| crystal | space group | functional | remark | ΔE vs. I4mm order [meV atom⁻¹] |
|---|---|---|---|---|
| RuCoPtSi6 | Cmcm | GGA-PBEsol | doubtful: it includes the strain energy of another functional's geometry | -3.121 |
| YSc3InN5 | Cmcm | GGA-PBEsol | - | 4.114 |
| YScInN3 | Cmcm | RPBE | doubtful: it includes the strain energy of another functional's geometry | 7.056 |